First-principles data

PBE0-D3(BJ)//ωB97X-D3(BJ) run on gas-phase ion-pair formation e⁻ + Si(OMe)3 → Si(OMe)2⁺ + OCH3⁻ + e⁻ (remark: not checked against measurements) finished: thermochemical threshold Eth(0 K) = 9.81 eV
B2GP-PLYP-D3(BJ)//ωB97X-D3(BJ) run on dissociative electron capture by gaseous SiF3(OSiH3) to give SiF2(OSiH3)⁻ and atomic fluorine (remark: not checked against measurements) finished: thermochemical threshold Eth(0 K) = 4.85 eV